compound, symmetry, case, method, remark, "binding energy to the dislocation (positive if they attract, Fermi level 0.34 eV above the valence band) [eV]", "binding energy to the dislocation (positive if they attract, Fermi level 2.18 eV above the valence band) [eV]"
SiC, F-43m, "Si on C's site at the C core of the Lomer edge dislocation, Burgers vector 1/2⟨110⟩, line along ⟨110⟩, glide plane (001), core structure: 5/7 ring, one defect per 12.3 Å of line", HSE06 on r2SCAN geometries, the same calculation in r2SCAN missed its lab check in Si; the crystal between the cell's cores is strongly sheared, 2.32, 2.17